Simulation summary

Within r2SCAN+SOC, the (001) surface of PtTa in Pmma, orthorhombic (19.9 Å thick film) is found to have a vacuum work function of 4.1 eV.
The (11-20) surface of Nb4B2SnS in P-6m2, hexagonal (8.2 Å thick film) was studied in DFT (LDA), where its vacuum work function equals 4.0 eV.
Within hybrid DFT (HSE06), the (110) surface of La2FeGe4 in Amm2 (7.6 Å film) (remark: doubtful) is found to have a vacuum work function of 3.4 eV.
Within DFT (r2SCAN), the (100) surface of Pd6Pt2V in Fmmm, orthorhombic (7.7 Å thick film) is found to have a vacuum work function of 4.9 eV.
Within DFT-PBEsol, a slab cut parallel to the (10-10) plane of MgSr5 (approximately 12 Å in thickness, {11-20}-oriented in the parent hexagonal frame, calcium in place of the outermost strontium) is found to have a vacuum work function of 2.6 eV.
The (110) surface of Al4Ga2Ba in Cmmm, orthorhombic (8.6 Å thick film) was studied in DFT (r2SCAN), where its vacuum work function equals 3.9 eV.
The (010) surface of Ag2Ba4N in P21/m, monoclinic (11.5 Å thick film) was studied in DFT (r2SCAN) (remark: doubtful: the cells may differ in a second way, such as a distortion that only some of them made, so their differences needn't come from the stated change), where its vacuum work function equals 2.1 eV.
The (101) surface of Nb4Ir5Zn in P4/mmm (8.5 Å film) was studied in r2SCAN+SOC, where its vacuum work function equals 4.2 eV.